DFT results

Within r²SCAN with HSE06 band edges, the Si vacancy (V_Si) in silicon triboride (SiB3) [Imma] (Wyckoff position 8h (0, 0.15, 0.0)) (remark: further charges may be stable) is found to have a unpaired electrons (charge 0) of 0.00 and a unpaired electrons (charge -1) of 1.